Computed values

Q: What does DFT (r2SCAN) give for Cs<sub>4</sub>NaLiSb<sub>2</sub>Cl<sub>12</sub> (space group I4/mmm) (remark: doubtful: it includes the strain energy of another functional's geometry)?
A: The mixing energy relative to Cs<sub>2</sub>LiSbCl<sub>6</sub> and Cs<sub>2</sub>NaSbCl<sub>6</sub> in the P4/mmm structure is -1.574 meV/atom.